Simulation summary

With PBEsol on rescaled r²SCAN geometries, we obtain for cleavage along a (111) plane doped with Bi at Cu sites in cubic Cu [Fm-3m] (Γ_Bi = 6.03 nm⁻² (1 per 3 primitive 2D cells), cell charge q = 0, cleaved between atomic planes spaced by 2.06 Å) (remark: not checked against measurements; the guests by themselves already part the crystal) a relaxed cleavage energy (sum over both faces) of 1.118 J m-2.
With rev-vdW-DF2, we obtain for an ordered monolayer of the carboxylic acid C7H6O2 (R-COOH → RCOO* + H*, R = phenyl, H* on a surface anion) on adsorbate-free hexagonal-phase La2O3(0001) (Γ = 2.99 molecules nm⁻², 2/cell) (remark: this kind of calculation missed its lab check; such tilts were far too large; includes a rearrangement of the surface) a mean chain tilt from the substrate normal of 45 degrees.
Calculations on a free-standing ZrO2 slab (parent phase: non-polar orthorhombic Pbcn, orientation: (100), cation layers: 6) (clean slab, indexed to a 5.0 × 5.6 × 5.2 Å bulk cell) with r²SCAN+rVV10 (remark: not checked against measurements; the Pbcn crystal isn't quite a minimum; it may have no barrier to the lower form; only metastable; the k-mesh can miss a band edge) yield a bulk-referenced electron affinity (average of the two surfaces) of 2.81 eV.
Calculations on the hydrolytic Si-O bond cleavage in SiH(SiH3)2-OH, representing silicon, by water in water (extra explicit H2O: 3, medium: pure water, path: associative, not the lowest found) with ωB97M-V/C-PCM//B3LYP-D4 (remark: this method missed its lab check) yield a Gibbs energy of activation at 25 °C taken as the largest increase from the reactants or any preceding minimum of 100.3 kJ/mol.
With DFT-r2SCAN, we obtain for C at the Ir/TaN coincidence phase boundary, (111) plane of Ir against the N-terminated (0001) plane of WC-type TaN (solute at its lowest-energy site, one per 1.02 nm², with TaN strained 2.7% and 2.7% to fit a 16:13 surface-cell match at 13.9° rotation) (remark: an idealized interface, with no sites tried inside the TaN) a nearest N neighbor distance of the C solute of 1.26 Å, a C solute charge from Bader analysis of 0.64 e and a V_Voronoi of the C solute of 15.5 Å³.
With a collision-limit estimate on CCSD(T)//PBE0-D3(BJ), we obtain for the gas-phase reaction Bi(SiH3)3 → Bi(SiH3)2 + SiH3 (remark: not checked against measurements) a log₁₀ of the upper-bound high-pressure-limit rate coefficient in s⁻¹ at 300 °C of -1.6 and a log₁₀ of the upper-bound high-pressure-limit rate coefficient in s⁻¹ at 400 °C of 1.4.
With RPBE//rev-vdW-DF2, we obtain for the reaction Ni(CH2CHCH2)(Cp)* → Ni(cyclo[CCHCHCHCH])(CH2CHCH2)* + H* on Al-terminated Ni2Al3(10-11) (remark: the path may rise further; only an estimate, as no saddle converged) an activation energy from the adsorbed reactant of 0.24 eV and an E_TS relative to the gas-phase reactant of -0.14 eV.
With HSE06 on r²SCAN geometries, we obtain for an O atom (bonded to 4 Zn; 3.93 Å from the defect) at an O vacancy (charge 0; the missing O was bonded to 4 Zn; nearest metals Zn at 1.7 Å, Zn at 1.8 Å, Zn at 2.0 Å, Zn at 3.1 Å and Zn at 3.3 Å) in amorphous ternary oxide containing gallium and zinc in a mole ratio of 1 to 2 (remark: such values missed their lab check; a learned potential made the glass) a ¹⁷O NMR quadrupolar coupling parameter C_Q of 5.80 MHz.
Calculations on the etch step *TiF + HCl(g) → *TiF-Cl + H (on 1 O) (HCl splitting its H-Cl bond) on fluorinated anatase TiO2 (001) surface bearing 4.7 terminal F/nm² (1.28 nm² surface cell) with HSE06-D3(BJ)//r²SCAN+rVV10 (remark: not checked against measurements; a higher saddle may lie on the way; the saddle covers only a later part of the step) yield a reaction barrier with respect to the adsorbed reactant of 0.33 eV, an energy of the TS referenced to the separated reactants of 0.04 eV and an overall energy barrier (largest energy rise from any state to any later state) of 0.33 eV.
Calculations on a C atom (in a molecule with no bond to the surface; bonded to 2 H, O and C; one of 2 alike) of intact adsorbed SiHMe(OEt)2 on (101)-oriented α-cristobalite SiO2 with a single-silanol surface concentration of 4.9 × 10¹⁴ cm⁻² (surface coverage 0.61 nm⁻²) with HSE06 ΔSCF on r²SCAN+rVV10 geometries (remark: not checked against measurements) yield a core-level C 1s binding-energy shift (relative to C bonded to 2 H, O and C in gaseous SiHMe(OEt)2) of 0.21 eV.
Calculations on neutral Si–Ge bond hydrolysis in Si(OH)F2–GeH3 (SiGe cluster model) in water (associative route in pure H₂O, 3 explicit waters in addition to the reactants) with LC-ωPBE-D3(BJ)/SMD//B3LYP-D4 (remark: this method missed its lab check; ωB97M-V's barriers for Ge and SiGe are far above those from measured etch rates) yield a Gibbs energy of activation at 25 °C taken as the largest increase from the reactants or any preceding minimum of 87.7 kJ/mol and a log10 of the per-bond transition state theory rate in s⁻¹ at 25 °C in pure H2O of -2.6.
With HISS, we obtain for a •N≡Si2Ga dangling bond with an added H, near the interface of Si3N4 on polar-face Al0.25Ga0.75N (1.3 Å into the a-Si3N4 layer from interface 1 with the (0001) metal face of Al0.25Ga0.75N) (remark: one site in one model; shallow levels aren't counted; a lower structure may be missing; a form with H as a separate proton is probably lower) an equilibrium defect charge state across the full band gap of Al0.25Ga0.75N of 0.00 e.
Calculations on an interstitial Ag atom in Si-rich hydrogenated amorphous silicon nitride (a-SiN:H) containing 13 at.% H (q = +1, mean over supercells) with PBEsol on r²SCAN geometries (remark: not checked against measurements; the glass is a bond-switching model; a lower path may be missing) yield a migration barrier over 10 Å from the lowest-energy site of 1.60 eV.
Calculations on an O atom (bonded to 2 In and 1 Ga; 2.58 Å from the defect) at interstitial H (charge +1; as a hydroxyl; nearest metals In at 2.5 Å, Zn at 2.5 Å, Zn at 2.5 Å, Ga at 2.8 Å and Zn at 3.1 Å) in InGaZnO4 in the amorphous state with LAK on r²SCAN geometries (remark: such values missed their lab check; a learned potential made the glass) yield a ¹⁷O NMR quadrupolar coupling parameter C_Q of 3.21 MHz.
With DFT-PBEsol, we obtain for wurtzite AlN with Mg on 16.7% of the cation sites and Ti on 16.7% of the cation sites ((0001) film at -3% biaxial strain, one quasi-random Al32Mg8Ti8N48 cell, uniform polarization reversal through the layered hexagonal structure) (remark: not checked against measurements) a polarization reversal barrier of 460.6 meV per formula unit, a total energy change on polarization reversal with the dopant configuration frozen of -0.8 meV per formula unit and a P_s along c (ΔP/2) of 139.6 μC/cm².
Calculations on the reaction W(CO)6 → W(CO)5* + CO (neutral ligand's displacement) on hydroxylated monoclinic-phase HfO2 (-111), OH site density 2.3 per nm² terminal plus 2.3 per nm² bridging (1.31 nm² surface cell) with transition-state theory on RPBE//r²SCAN+rVV10 (remark: not checked against measurements; the barrier may be largely the molecule's release from another site) yield a base-10 logarithm of the per-site rate (s⁻¹, per free site) of barrier crossing from the gas at 1 Torr and 100 °C of -29.8, a base-10 logarithm of the per-site rate (s⁻¹, per free site) of barrier crossing from the gas at 1 Torr and 200 °C of -23.5, a base-10 logarithm of the per-site rate (s⁻¹, per free site) of barrier crossing from the gas at 1 Torr and 300 °C of -19.4 and a base-10 logarithm of the per-site rate (s⁻¹, per free site) of barrier crossing from the gas at 1 Torr and 400 °C of -16.4.
With DFT-HSE06, we obtain for the C interstitial near the Al2O3/4H-SiC(0001) interface (0.5 Å from interface 2 on the amorphous Al2O3 side, C face (000-1) of 4H-SiC, q = +2: 1 C + 3 Si bonds, q = -4: 2 Al + 1 C + 1 Si bonds) (remark: one site in one model; its depth differs with its charge) a total spin magnetisation in charge state +2 of 0.00 Bohr magnetons, a shortest bond length of the C atom, to C, charge state +2 of 1.270 Å and a q_IAO(C), charge state +2 of -0.64 e.
Calculations on the reaction Sc* + 3 F* + 3 C2H6(g) → Sc vacancy + Sc(C2H5)3(g) + 3 HF(g) at a top Sc atom (originally bonded to 5 F) on ScF3(100) at its fivefold site (1.62 nm² surface cell) with ωB97M-V//r²SCAN+rVV10 (remark: r2SCAN+rVV10 missed its lab check on which materials etch; includes a rearrangement of the surface; the vacancy's form may be peculiar to r2SCAN+rVV10) yield an overall reaction energy per atom removed of 13.42 eV.
With DFT-r2SCAN, we obtain for an O atom (bonded to 3 In and 1 Zn; 2.65 Å from the defect) at an O vacancy holding one H (charge -1; as H on metal; the missing O was bonded to 3 In and 1 Ga; nearest metals In at 2.2 Å, In at 2.6 Å, Ga at 2.7 Å, In at 2.8 Å and In at 3.3 Å) in a-In–Ga–Zn–O with cation ratio In:Ga:Zn = 5:1:6 (remark: not checked against measurements; a learned potential made the glass; it may ionize in a larger cell; metals trap two of the electrons, and in HSE06 such forms are almost never as stable as charge +1; without the cell's charged background, about 0.2 eV higher per unit of positive charge; with the core hole its sign may differ) an initial-state O 1s core-level binding energy shift relative to the O average in the defect-free film of 0.05 eV and a defect-induced initial-state shift in the O 1s binding energy of the same atom of -0.25 eV.
With LC-ωPBE-D3(BJ)/SMD//B3LYP-D4, we obtain for H2PO4⁻-induced Si–O bond breaking in the oxidized-SiGe model compound Si(OH)3-OGe(OH)3 in water (3 added explicit waters, c(etchant) = 1 mol/L, along the associative path) (remark: this method missed its lab check) a Gibbs energy of activation at 25 °C taken as the largest increase from the reactants or any preceding minimum of 60.1 kJ/mol and a log10 of the per-bond transition state theory rate in s⁻¹ at 25 °C in 1 M etchant of 2.3.
With r²SCAN+rVV10, we obtain for a C atom (bonded to O and Co; C-O 1.17 Å, C-Co 1.74 Å; one of 2 alike) of intact adsorbed dicobalt hexacarbonyl tert-butylacetylene on bare α-Al2O3(0001) (coverage 0.73 per nm²) (remark: a bond of the surface opens) a vertical offset Δz from the highest non-H atom of the pre-adsorption surface of 2.6 Å.
With ωB97X-D3(BJ), we obtain for gaseous triplet IrH2(CH3O)(PF3)3 (remark: a species has a lower, rearranged form; a species is a high-lying triplet, not what would really form) a total dipole moment of 2.56 D.
With B3LYP-D4/C-PCM, we obtain for the aqueous oxidation of the Ge-Si bond of Ge(OH)-Si at a corner of a ten-atom cage cut from silicon and capped with H, as on a (111) face, with Si elsewhere (a cluster model of SiGe) by H2O2 (3 further explicit waters, etchant at 1 mol/L, multistep oxidation) (remark: this method missed its lab check; ωB97M-V's barriers for Ge and SiGe are far above those from measured etch rates) a Gibbs free energy at 25 °C of the upper point relative to the lower point (points taken from the ωB97M-V barrier) of 79.4 kJ/mol.
Calculations on interstitially incorporated Ti in amorphous W50Si20N30 (optimized from starting points in the largest free-volume pockets, avg. over sites) with PBEsol on r²SCAN geometries (remark: the same calculation in r2SCAN missed its lab check; a learned potential made the glass; other atoms move most in some hops; the glass settled further at some sites; single hops understate the barrier to diffusion) yield a lowest single-hop migration barrier of 1.80 eV and a saddle-point energy of the lowest-barrier hop relative to bulk Ti of 0.23 eV.